Computed values

When the neutral Hf vacancy (V<sub>Hf</sub>) in tetragonal SrHfRu<sub>2</sub>Si<sub>2</sub> (P4mm, tetragonal) (24-atom simulation cell, with respect to the elemental phases) is calculated with revPBE (remark: doubtful: it includes the strain energy of another functional's geometry), the defect formation energy is 1.43 eV.

We ran DFT (PBEsol) on a neutral Zn-on-As antisite (4-fold site) in RbZn4As3 (P4/mmm) (32-atom cell, from the pure elements) and found that its defect formation energy is 1.96 eV.

We ran PET-MAD-S 1.6 (machine-learned potential) on neutral interstitial Li (Li<sub>i</sub>) in rhombohedral Al<sub>7</sub>Te<sub>10</sub> (R32, rhombohedral) (supercell size: 34 atoms, chemical potential limit: Te-rich) and found that its defect formation energy is -1.58 eV.

We ran DFT (PBEsol) on a neutral Si-on-Ge antisite (Si<sub>Ge</sub>) (site 3 of 6) in monoclinic Ge<sub>3</sub>Si<sub>4</sub> (Cm, monoclinic) (supercell size: 42 atoms, chemical potential limit: Si-rich) (remark: doubtful: it includes the strain energy of another functional's geometry) and found that its defect formation energy is 0.01 eV.

We ran r²SCAN+D3(BJ) on the neutral vanadium vacancy (Vac<sub>V</sub>) in hexagonal MoVS<sub>4</sub> (P-6m2, hexagonal) (24-atom simulation cell, with respect to the elemental phases) (remark: doubtful: it includes the strain energy of another functional's geometry) and found that its defect formation energy is 5.98 eV.

We ran DFT (PBE) on the neutral Mg vacancy (V<sub>Mg</sub>) in monoclinic MgZnO<sub>2</sub> (Cm, monoclinic) (-2% biaxial (10-10) strain, 32-atom supercell, elemental reference states) and found that its defect formation energy is 8.20 eV.

We ran DFT (LDA) on a neutral Sn vacancy in HfSnS2Se2 (P3m1) (24-atom cell, from the pure elements) (remark: doubtful: it includes the strain energy of another functional's geometry) and found that its defect formation energy is 3.00 eV.

We ran DFT (PBEsol) on the neutral Zr vacancy (V<sub>Zr</sub>) (next to 6 N) in monoclinic Hf<sub>3</sub>Zr<sub>2</sub>CN<sub>4</sub> (Cm, monoclinic) (30-atom simulation cell, with respect to the elemental phases) and found that its defect formation energy is 3.06 eV.